Simulation summary

formula & case & functional & remark & initial-state O 1s core-level binding energy shift relative to the O average in the defect-free film [eV] & change in the atom's initial-state O 1s binding energy on introducing the defect [eV] \\
\hline
underdense amorphous InGaZnO4 of density 5.53 g/cm³ & O atom (of a hydroxyl; neighbours Ga at 1.90 Å (which has 4 O), Ga at 2.06 Å (5 O); H at 1.002 Å; 1.0 Å from the defect) at an O vacancy holding two H (charge +2; as one H on metal and a hydroxyl; the missing O was bonded to 1 Ga and 2 Zn; nearest metals Ga at 2.1 Å, Zn at 2.2 Å, Zn at 2.5 Å, Zn at 3.3 Å and Ga at 3.9 Å) & r²SCAN & not checked against measurements; a learned potential made the glass; without the cell's charged background, about 0.2 eV higher per unit of positive charge; with the core hole its sign may differ & 1.21 & 1.36 \\